First-principles data

Mo1 N2 W1 (space group Pmm2), (100) plane strained biaxially by -1% / r2SCAN / average volume per atom: 10.0 Å³/atom
Co1 Cu1 Pd1 (space group P-3m1), (0001) plane strained biaxially by +0.75% / SevenNet-0 (machine-learned potential) / elastic strain energy: 1.333 meV atom⁻¹ / avg. in-plane stress (+ = tension): 2.115 GPa
ZrN (space group P63/mmc), -1.5% biaxial strain in the (0001) plane / LDA / average DOS within approximately ±0.2 eV of the Fermi level: 0.287 states/eV per atom
ZnMg3 (space group P63/mmc), on the lattice of ZnPb3 / LDA / average DOS within approximately ±0.2 eV of the Fermi level: 0.467 states/eV per atom